Compound  System  Method  Remark  RA_doped − RA_clean [fΩ m²]  Resistance–area product (RA) [fΩ m²]  Mean electron reflectivity [%]  Landauer conductance per unit cross-sectional area [×10¹⁵ S/m²]
Cu substituting for Al at the Σ5 (310)[001] symmetric tilt grain boundary in θ-CuAl2  areal solute density 1.1 atoms/nm²  r²SCAN + Landauer transport  this method missed its lab check on pure metals' clean boundaries; may include another fault beside the boundary; may not be converged  0.029  0.531  33.0  0.6206
N solute at the bcc W Σ13 (510)[001] STGB  at interstitial sites, 1.3 atoms nm⁻² of solute  PBEsol with spin–orbit coupling + Landauer transport  the same calculation in r2SCAN missed its lab check on pure metals' clean boundaries; may not be converged  0.173  1.12  47.6  0.4260
Mo-decorated Σ3(111)/[11̄0] coherent twin GB in fcc-Ir  replacing Ir, 3.12 solute atoms per nm²  PBEsol with spin–orbit coupling + Landauer transport  the same calculation in r2SCAN missed its lab check on pure metals' clean boundaries; may not be converged  0.17  0.307  35.8  1.164